Simulation summary

Within r2SCAN molecular dynamics, the recoil ejection of SiH from the surface of initially bare Si(100), with buckled dimers (p(2×2)), then modified (added H: 3.4 per nm²) (kick along the outward normal to the group SiH as a whole, which has 3 Si-Si bonds to the surface and whose Si lies 1.39 Å below the highest atom, 1.18 nm² cell at 0 K, one trajectory after a recoil of 9.649 eV) is found to have a kinetic energy of the SiH along the normal (at 76.25 fs) of 1.18 eV, a kinetic energy of the SiH along the normal (at 94.46 fs) of 0.97 eV and a kinetic energy of the SiH along the normal (at 115.8 fs) of 0.69 eV.